Calculated properties

formula, space group, method, result
SnGa3Zn, "P2_1/m, monoclinic", DFT-r2SCAN, mean Bader charge (Zn) 0.00 e; mean Bader charge (Ga) -0.01 e; mean Bader charge (Sn) 0.01 e
SnLiRbCl4, "P2_1/m, monoclinic", r²SCAN+rVV10, mean Bader charge (Rb) 0.88 e; mean Bader charge (Li) 0.89 e; mean Bader charge (Sn) 1.33 e; mean Bader charge (Cl) -0.77 e
IrMn4V5, "P4/mmm, tetragonal", DFT-r2SCAN, mean Bader charge (V) 0.72 e; mean Bader charge (Mn) -0.55 e; mean Bader charge (Ir) -1.42 e
Sr4AgAuN, Cmcm, DFT-r2SCAN, mean Bader charge (Sr) 1.33 e; mean Bader charge (Ag) -1.60 e; mean Bader charge (Au) -1.70 e; mean Bader charge (N) -2.00 e
Ga2In2Ca5, "Cmce, orthorhombic", DFT-r2SCAN, mean Bader charge (Ca) 1.31 e; mean Bader charge (In) -1.63 e; mean Bader charge (Ga) -1.63 e
MnZn2AgSe4, "I-42m, tetragonal", DFT-r2SCAN, mean Bader charge (Ag) 0.35 e; mean Bader charge (Zn) 0.83 e; mean Bader charge (Mn) 1.14 e; mean Bader charge (Se) -0.78 e
AgZn2Ga8, C2/m, DFT-r2SCAN, mean Bader charge (Ag) -0.41 e; mean Bader charge (Zn) 0.14 e; mean Bader charge (Ga) 0.02 e
C10H12Cl2N4O2Zn, "P-1, triclinic", r²SCAN+rVV10, mean Bader charge (Zn) 1.23 e; mean Bader charge (C) 0.44 e; mean Bader charge (O) -1.04 e; mean Bader charge (N) -1.18 e; mean Bader charge (H) 0.21 e; mean Bader charge (Cl) -0.69 e
Co3Ti2Si2, "R3m, rhombohedral", DFT-r2SCAN, mean Bader charge (Ti) 1.42 e; mean Bader charge (Co) -0.77 e; mean Bader charge (Si) -0.28 e
KIn(C2O4)2·4H2O, "I4_1/a, tetragonal", r²SCAN+rVV10, mean Bader charge (K) 0.89 e; mean Bader charge (In) 2.09 e; mean Bader charge (H) 0.62 e; mean Bader charge (C) 1.75 e; mean Bader charge (O) -1.25 e
PdNiSi2, "P2_1/m, monoclinic", DFT-r2SCAN, mean Bader charge (Ni) -0.39 e; mean Bader charge (Pd) -0.71 e; mean Bader charge (Si) 0.55 e
P2O3F4, "Pcca, orthorhombic", r²SCAN+rVV10, mean Bader charge (P) 3.91 e; mean Bader charge (O) -1.52 e; mean Bader charge (F) -0.81 e
MoTi4Ba5O15, "Cmmm, orthorhombic", r²SCAN+U, mean Bader charge (Ba) 1.57 e; mean Bader charge (Ti) 2.36 e; mean Bader charge (Mo) 2.32 e; mean Bader charge (O) -1.31 e
Zn2Pd5Sb, "Fmm2, orthorhombic", DFT-r2SCAN, mean Bader charge (Pd) -0.31 e; mean Bader charge (Zn) 0.48 e; mean Bader charge (Sb) 0.59 e
SnHgCu2Te2Se2, "Fmm2, orthorhombic", r²SCAN+rVV10, mean Bader charge (Cu) 0.32 e; mean Bader charge (Hg) 0.26 e; mean Bader charge (Sn) 0.97 e; mean Bader charge (Te) -0.32 e; mean Bader charge (Se) -0.62 e
hexagonal YO3H3, "P6_3/m, hexagonal", DFT-r2SCAN, mean Bader charge (Y) 2.31 e; mean Bader charge (O) -1.32 e; mean Bader charge (H) 0.55 e
UCs2Te3O12, "R-3m, rhombohedral", DFT-r2SCAN, mean Bader charge (Cs) 0.91 e; mean Bader charge (U) 2.84 e; mean Bader charge (Te) 3.33 e; mean Bader charge (O) -1.22 e
CeMnAsO, P4/nmm, DFT-r2SCAN, mean Bader charge (Ce) 2.00 e; mean Bader charge (Mn) 0.74 e; mean Bader charge (As) -1.42 e; mean Bader charge (O) -1.33 e
Fe3CoP2, Pmc21, DFT-r2SCAN, mean Bader charge (Fe) 0.35 e; mean Bader charge (Co) 0.37 e; mean Bader charge (P) -0.70 e
VAgBr4, "C2/c, monoclinic", r²SCAN+U+rVV10, mean Bader charge (Ag) 0.55 e; mean Bader charge (V) 1.61 e; mean Bader charge (Br) -0.54 e
MnPd7, Fm-3m, DFT-r2SCAN, mean Bader charge (Mn) 0.99 e; mean Bader charge (Pd) -0.14 e
YMgIr2Ga2, P-3m1, DFT-r2SCAN, mean Bader charge (Y) 1.80 e; mean Bader charge (Mg) 1.61 e; mean Bader charge (Ir) -1.83 e; mean Bader charge (Ga) 0.12 e
PrSi2, "I4_1/amd, tetragonal", DFT-r2SCAN, mean Bader charge (Pr) 1.44 e; mean Bader charge (Si) -0.72 e
AuCs2F4, "P4/mmm, tetragonal", DFT-r2SCAN, mean Bader charge (Cs) 0.92 e; mean Bader charge (Au) 1.02 e; mean Bader charge (F) -0.72 e